We ran BEEF-vdW on KAgCl3 (C2/c) (remark: doubtful: it relaxed to a cell whose proportions differ from the given one's by over 8%) and found that its volume is 31.4 Å³ per atom. We ran PET-MAD-S 1.6 (machine-learned potential) on Sc4AuSe3 (P2/c) and found that its volume is 20.9 Å³ per atom.